Calculated properties

C2H5N3O3 [Cc], 4 GPa / LDA (remark: doubtful) / mean electron effective mass 2.16 m_e
NaAu3HfTe4 [P-43m] / TPSS / mean electron effective mass 0.14 m_e
Sr3Ga2As4 [C2/c], +0.8% biaxial strain parallel to (100) / PBEsol / mean electron effective mass 0.30 m_e
FeTeCl7 [P1], at 4 GPa / rev-vdW-DF2 (remark: doubtful) / mean electron effective mass 3.71 m_e
C8H7BrO2 [P-1], +2% biaxial strain parallel to (001) / r2SCAN+D3(BJ) / mean electron effective mass 6.39 m_e
chalcopyrite copper aluminum sulfide, +4.5% shear, axes [100] and [001] / PBEsol+D3(BJ) / mean electron effective mass 0.42 m_e; vs experimental value: unstrained CuAlS2 (I-42d): electron mass = 0.12 m_e (single crystal, exciton reflectivity analysis)
CaHgPH [P63mc] / r2SCAN / mean electron effective mass 0.26 m_e
tristrontium aluminate [I4/mmm], -1.2% biaxial strain parallel to (100) / LAK / mean electron effective mass 0.65 m_e
YI3, sheet / PBEsol / mean electron effective mass 0.58 m_e
BeSc2SiN4 [I-42m], at the lattice parameters of BeAl2SiN4 / LDA / mean electron effective mass 0.43 m_e
InSeF [C2/m] / SCAN+rVV10 / mean electron effective mass 0.24 m_e
Cs2SiH6 [Fm-3m], uniaxial [001] strain of +2%, laterally clamped / GAM / mean electron effective mass 0.46 m_e
MoWN4 [P-6m2] / r2SCAN / mean electron effective mass 0.67 m_e
beryllium sulphide [P-3m1] / HSE06+D3 / mean electron effective mass 0.53 m_e
RaAs2O6 [P-31m] / TASK / mean electron effective mass 0.54 m_e
CdSnCl6 [R-3] / PBEsol / mean electron effective mass 0.45 m_e